DFT results

compound & symmetry & system & method & remark & result \\
\hline
2H-aluminium nitride & - & Li substituting for Al, total spin moment of 1 μB in the -1 charge state and 0 μB in the -2 charge state & r2SCAN & such barriers missed their lab check, and real ones can be far lower & E$_b$,n (classical, CC diagram, q = -1 before capture) 2.23 eV; Marcus barrier for hole capture in charge state -2 0.21 eV \\
bixbyite diindium trioxide & Ia-3, cubic & Se substituting for O, total spin moment of 0 μB in the +4 charge state and 1 μB in the +3 charge state & HISS & it has rearranged away from the named sites; one charge is never the lowest (negative U); the host also self-traps holes; such barriers missed their lab check, and real ones can be far lower & E$_b$,p (classical, CC diagram, q = +3 before capture) 0.01 eV \\
β-carborundum & - & Cl substituting for C, total spin moment of 1 μB in the +2 charge state and 0 μB in the +1 charge state & DD-r2SCAN & such barriers missed their lab check, and real ones can be far lower & E$_b$,n (classical, CC diagram, q = +2 before capture) 0.51 eV; E$_b$ (Marcus), electron capture, q = +2 0.47 eV \\
corundum (aluminum(III) oxide) & - & C substituting for O, total spin moment of 0 μB in the +4 charge state and 1 μB in the +3 charge state & HSE06 & it has rearranged away from the named sites; the same atoms are lower as another defect; an unsure charge correction; such barriers missed their lab check, and real ones can be far lower & E$_b$,p (classical, CC diagram, q = +3 before capture) 0.01 eV; Marcus barrier for hole capture in charge state +3 0.01 eV \\